DFT results

CuSnIrS4 (1 0 0) (Imma) (top layer Sn, then S and, on the other side, top layer S, then CuIrS2) was studied in r2SCAN meta-GGA, where its average surface energy equals 0.72 J/m^2 and its mean direction-averaged surface stress (tensile positive) equals 0.2 N/m.
V4Co5Sb5 (1 1 0) (I-4) (top layer Sb, then Co and, on the other side, top layer Co, then VSb) was studied in r2SCAN meta-GGA, where its average surface energy equals 1.77 J/m^2 and its mean direction-averaged surface stress (tensile positive) equals 1.3 N/m.
Within r2SCAN meta-GGA, σ-Nb2Al (1 1 0) (top layer half a plane of Al, then Nb and, on the other side, top layer half a plane of Al, then Nb6Al2) is found to have an average surface energy of 2.29 J/m^2 and a mean direction-averaged surface stress (tensile positive) of 1.7 N/m.
Within r2SCAN meta-GGA, ScCr6Ge6 (0 1 0) (Amm2) (top layer 2 Ge, then 2 Cr and, on the other side, top layer ScCr2Ge2, then 2 Ge) is found to have an average surface energy of 1.30 J/m^2 and a mean direction-averaged surface stress (tensile positive) of 0.3 N/m.